Computed values

## GaCrV2O6 in No. 146
r2SCAN+U results
upper bound on the polarization switching barrier: 239 meV/atom

## MgTeO4 in Pnc2
r2SCAN results
upper bound on the polarization switching barrier: 158 meV/atom
upper bound on the polar well depth: 158 meV/atom
upper bound on the ideal switching field: 59.5 MV/cm
E_nonpolar − E_polar: 158 meV/atom